Cs2SnGeI6 (space group R3m) (-2% uniaxial strain along [11-20]) was studied in DFT (PBEsol), where its mean lateral strain ε_lat equals 0.703 %.

Within Hartree-Fock, ScVO3 (space group Pnma, #62) (+1% [010] uniaxial strain) is found to have a maximum spin magnetic moment on a single atom of 1.712 Bohr magnetons.

Within DFT (r2SCAN), Pb4Zn2S3Te3 (space group P3m1, #156) (at 3 gigapascals) is found to have a cell length a of 4.205 angstrom, a c lattice constant of 24.95 angstrom, a density of 6.251 g cm⁻³, an average distance from each atom to its closest neighbor of 2.628 angstrom and an avg. NN distance at the Pb site (4 neighbors) of 2.915 angstrom.

BaAuCu2 (space group R-3m, #166) was studied in DFT (r2SCAN), where its θ_D from elastic constants equals 165.8 K.

Within DFT (r2SCAN), NaCuMnSe2 (space group Cm, #8) ((001) in-plane biaxial strain of -0.8%) is found to have a cell length a of 7.028 angstrom, a b-axis lattice constant of 4.060 angstrom, a c lattice constant of 7.193 angstrom, a density of 4.846 g cm⁻³, an average distance from each atom to its closest neighbor of 2.572 angstrom and a shortest bond length from Cu to its first coordination sphere of 2.469 angstrom.

Within DFT (r2SCAN), infinite-layer SrNiO2 is found to have a c33 of 183.3 GPa, a c44 of 63.09 GPa and a maximum spin magnetic moment on a single atom of 0.901 Bohr magnetons.

CdHfNbC (space group P2/m, #10) was studied in OFR2, where its V/N equals 16.3 A^3/atom.

CaIn2Pb (space group P4/mmm) was studied in hybrid DFT (HSE06), where its bulk modulus K equals 41 GPa.